When HBr adsorbed on bare monoclinic HfO2(-111) (coverage 0.76 per nm², reacted: split into Br (on Hf) and H (on O), 1 Br-H bond opened) is calculated with RPBE-D3//r2SCAN+rVV10 (remark: not checked against measurements; other products may be lower), the reactive adsorption energy from the gas (negative if exothermic) is -1.87 eV.

When Co<sub>2</sub>(CO)<sub>8</sub> on clean CoSi<sub>2</sub>(111) with a Si-Co-Si trilayer termination (coverage 0.91 per nm², reacted: split into 2 × CoC4O4 (on Co and Si), 1 Co-Co bond opened) is calculated with rev-vdW-DF2 (remark: not checked against measurements; other products may be lower), the reactive adsorption energy from the gas (negative if exothermic) is -2.60 eV.

We ran r2SCAN+rVV10 on AlMe3 adsorbed on Si0.5Ge0.5(100), with OH on each dimer's Si and H on its Ge, on alternate sides of the row (coverage 0.82 per nm², reacted: split into AlC2H7O (with OH from the surface, unbound) and CH3 (on Si), 1 Al-C bond opened) (remark: not checked against measurements; one random arrangement of the alloy; counts from the monomer, though the vapour can be largely dimers; other products may be lower) and found that its reactive adsorption energy from the gas (negative if exothermic) is -1.72 eV.

When HCOOH adsorbed on Si(100)-(2×1), with one NH2 and one H on each dimer, and every NH2 on the same side of the row (coverage 0.85 per nm², reacted: 1 of its O on 1 Si, its C on 1 Si, inserted into a surface bond, and in the surface 1 Si-Si bond opened) is calculated with r2SCAN+rVV10 (remark: not checked against measurements; other products may be lower), the reactive adsorption energy from the gas (negative if exothermic) is -1.02 eV.

We ran r2SCAN+rVV10 on SiCl4 adsorbed on bare β-Ga2O3(010) (coverage 0.73 per nm², reacted: split into SiCl2 (on O) and 2 × Cl (on Ga), 2 Si-Cl bonds opened) (remark: not checked against measurements; the surface is metastable, as it has a lower form; other products may be lower) and found that its reactive adsorption energy from the gas (negative if exothermic) is -5.22 eV.

When EtSH adsorbed on bare bixbyite Y2O3(111) (coverage 0.52 per nm², reacted: split into C2H5S (on Y) and H (on O), 1 S-H bond opened) is calculated with ωB97M-V//r2SCAN+rVV10 (remark: not checked against measurements; other products may be lower), the reactive adsorption energy from the gas (negative if exothermic) is -2.88 eV.

We ran vdW-DF2 on H<sub>2</sub> on clean W(110) (coverage 0.88 per nm², reacted: split into 2 × H (on W), 1 H-H bond opened) (remark: the same calculation in r2SCAN+rVV10 missed its lab check; other products may be lower) and found that its reactive adsorption energy from the gas (negative if exothermic) is -1.00 eV.

We ran r2SCAN+rVV10 on GeCl<sub>4</sub>(ads) on bare α-phase Al<sub>2</sub>O<sub>3</sub>(0001) (coverage 0.73 per nm², reacted: split into GeCl3 (on Al and O) and Cl (on Al), 1 Ge-Cl bond opened) (remark: not checked against measurements; other products may be lower) and found that its reactive adsorption energy from the gas (negative if exothermic) is -1.97 eV.